Calculated properties

Compound	Space group	Case	Method	Remark	Surface energy [J/m²]
Ni3IrGe4	Pm	(10-1) surface, no spin	r2SCAN+rVV10	-	1.83
GaAlSb2	Pmn21	(100) surface	r2SCAN+rVV10	-	0.73
Sr2Ta2O7(010) surface	Cmcm	-	DFT (r2SCAN)	-	0.55
MgZnAlO2(BO3)	Pbam	(101) surface	DFT (r2SCAN)	-	1.34
Zr2GeSiSe2(001) surface	P-4m2	-	DFT (r2SCAN)	-	0.21
Ag15Ta14O42(1-11) surface	P-1	-	DFT (r2SCAN)	perhaps lowered by a distortion	0.86
beta-Li3VO4(010) surface	-	-	DFT (r2SCAN)	-	0.51
SrLaAlTiO6(11-20) surface	R3	-	DFT (r2SCAN)	-	1.45
Cu13NiO8(001) surface	Cm	-	DFT (r2SCAN)	-	0.30
GeSi11C12	P31m	(10-10) surface	DFT (r2SCAN)	-	2.83
MgIr2Be2(210) surface	P4/mbm	-	DFT (r2SCAN)	-	1.89
Li4MoO5(10-1) surface	P-1	-	DFT (r2SCAN)	-	0.69
SmAlO3(120) surface	Pnma	-	DFT (r2SCAN)	-	1.76
Rh3RuO6	R3	(0001) surface	DFT (r2SCAN)	may be polar	1.39
Mg4Zn2As2Te3	R-3m	(10-14) surface	r2SCAN+rVV10	-	0.68
inverse spinel CdIn2S4(001) surface	Imma	-	DFT (r2SCAN)	-	0.43
CaNi2Rh3	P6/mmm	(10-10) surface, no spin	DFT (r2SCAN)	-	1.87
LiLa2AsO6	R-3	(10-11) surface	DFT (r2SCAN)	-	1.12
Ba2Ca2LaFe5O13(110) surface	Ima2	-	r2SCAN+U	-	1.24
AcNiGa	P4/nmm	(103) surface, no spin	DFT (r2SCAN)	-	0.76
RbCeSnSe4(100) surface	P4/nbm	-	DFT (r2SCAN)	-	0.16
MgCd2BeS4	C2221	(110) surface	DFT (r2SCAN)	-	0.31
Hf2Ta4Rh7Sb6As(001) surface	P1	-	DFT (r2SCAN)	may be polar	1.69
Na11AgBiNb3O16	Cm	(20-1) surface	DFT (r2SCAN)	-	0.53
K2PtTe3	C2/m	(110) surface	r2SCAN+rVV10	perhaps lowered by a distortion	0.35
CuHgSeBr(001) surface	Pmma	-	r2SCAN+rVV10	-	0.31
BeWN2	R3m	(01-15) surface	DFT (r2SCAN)	may be polar	2.92
Ca2Bi2O7(210) surface	Fd-3m	-	DFT (r2SCAN)	-	0.93
SrZr2N3	P-3m1	(01-12) surface	DFT (r2SCAN)	-	1.09
PbSm2ZrO7	P4122	(112) surface	DFT (r2SCAN)	-	1.16
TaPd12Al3(113) surface	P4/mmm	-	DFT (r2SCAN)	-	1.71
Ca10(O2)(PO4)6(01-12) surface	P-3	-	DFT (r2SCAN)	-	0.98